Simulation summary

According to hybrid DFT (HSE06), a slab model of the (010) surface of Li<sub>2</sub>PbO<sub>3</sub> (approximately 14 Å thick, with Cr on the outermost Pb sites) (remark: doubtful: this k-mesh is coarse for a metal) has a VBM depth below vacuum of 6.99 eV. According to DFT (PBEsol), Li4Ba4Bi3Sb (I4mm) has a mixing energy relative to LiBaBi and LiBaSb in the P4/nmm structure of 0.970 meV/atom. According to HSE12s, a slab model of the (100) surface of HfTi<sub>2</sub>Al<sub>2</sub> (film thickness ~7 Å, plane indexed on the ordered lattice) has an electronic density of states near the Fermi level (within about 0.2 eV) of 0.730 states/eV per atom. According to r2SCAN-L, the (10-11) surface of PtNi<sub>2</sub>Ge<sub>4</sub> (R-3m) (9.8 Å slab) has an electronic density of states near the Fermi level (within about 0.2 eV) of 0.447 states/eV per atom. At the DFT (r2SCAN) level, Si replacing As in Sc<sub>4</sub>AsSe<sub>3</sub> (I4/mmm) (1 out of 4) shows an electronic density of states near the Fermi level (within about 0.4 eV) of 0.473 states/eV per atom. At the HSE03 level, the (101) surface of Hf<sub>4</sub>ZnGa (P4/mcc) (6.1 Å slab) (remark: doubtful: it includes the strain energy of another functional's geometry) shows a surface energy per unit area of 1.86 J/m². According to DFT (r2SCAN), the (100) surface of Ti<sub>3</sub>Bi (I4/mcm) (10.7 Å slab) has a ⟨d<sub>NN</sub>⟩ of 2.691 Å, a separation of the film's two opposite outermost atomic planes of 9.200 Å and a shortest nearest-neighbor distance of 2.535 Å. According to DFT (PBEsol), NpAu<sub>2</sub>Si<sub>2</sub> (I4/mmm) has an electronic density of states near the Fermi level (within about 0.2 eV) of 1.698 states/eV per atom, a spin polarization near the Fermi level of 85.63 % and a maximum local spin moment of 3.757 μ_B. At the hybrid DFT (HSE06) level, the (001) surface of orthorhombic TlO<sub>4</sub>Cl (Pnma) (7.5 Å slab) shows a theoretical min. direct gap of 6.426 eV. According to DFT (r2SCAN), the (11-20) surface of Nb4Rh (R-3m) (9.1 Å film) has a vacuum work function of 4.39 eV. At the PBEsol+DMFT level, the (10-10) surface of BaMn3As3 (P63/m) (15.0 Å film) shows a long-time d-shell moment in the paramagnet (maximum over sites) of 0.882 μ_B, a largest instantaneous d-shell magnetic moment of 2.204 μ_B and an effective mass enhancement of 1.975. According to PBEsol+DMFT, Zr2TiO4 (Fmmm) has a long-time d-shell moment in the paramagnet (maximum over sites) of 0.303 μ_B, a largest instantaneous d-shell magnetic moment of 1.453 μ_B and an effective mass enhancement of 1.316. At the OFR2 level, a neutral vacancy on the Fe sublattice (site 1 of 3) in Fe<sub>7</sub>B<sub>3</sub> (P6<sub>3</sub>mc) (40 atoms/cell) shows an electronic density of states near the Fermi level (within about 0.4 eV) of 0.667 states/eV per atom, a spin polarization near the Fermi level of -32.11 %, a total spin magnetic moment of the cell of 54.61 μ_B and a maximum local spin moment of 2.316 μ_B. At the SevenNet-l3i5 (machine-learned potential) level, RhPt3 (R-3m) shows an enthalpy of formation of 0.00 eV atom⁻¹. According to hybrid DFT (HSE06), the (010) surface of Mg<sub>2</sub>CdHgSe<sub>4</sub> (Cm) (6.4 Å slab) has a surface energy per unit area of 0.38 J/m². At the HSE12 level, the (10-11) surface of IrCo (R-3m) (9.1 Å film) shows a theoretical energy band gap of 0.00 eV.